Simulation summary

An O atom (neighbours Zn at 2.05 Å (which has 5 O), In at 2.14 Å (5 O), In at 2.17 Å (6 O), In at 2.17 Å (5 O); 3.39 Å from the defect) at an O vacancy (charge +2; the missing O was bonded to 3 In and 1 Zn; nearest metals Zn at 1.3 Å, In at 2.3 Å, In at 2.4 Å, In at 2.9 Å and Zn at 3.2 Å) in In-Zn-O in the amorphous phase (In:Zn at. ratio 5:1) (1 eV broadening, energy scale calibrated to ZnO's measured peak) was studied in r2SCAN with a full core hole (remark: such values missed their lab check; a learned potential made the glass; includes a lasting rearrangement of the glass), where its X-ray absorption onset E_onset at the O K edge (0.25 Mb criterion) equals 531.56 eV, its O K-edge XAS centroid (528–548 eV) equals 538.23 eV, its O K-edge XAS peak position (1st of 3 peaks) equals 533.3 eV, its O K-edge absorption peak energy (2nd of 3 peaks) equals 535.6 eV and its hν at O K-edge XAS peak 3 of 3 equals 540.3 eV.